DFT results

GeN₄Sn₂ (P2₁/m) by PBEsol (remark: without LO-TO splitting) -> ω_max(Γ) 800 cm^-1
CrCl₃ (chromic chloride), sheet by PBEsol (remark: without LO-TO splitting) -> ω_max(Γ) 379 cm^-1